When interstitial In (In$_{i}$) in SrIn$_2$S$_4$ in Fddd, no. 70 is calculated with r2SCAN+rVV10 with HSE06 band edges (remark: further charges may be stable), the number of unpaired electrons in the +3 charge state is 0.00, the number of unpaired electrons in the +2 charge state is 1 and the number of unpaired electrons in the +1 charge state is 0.00.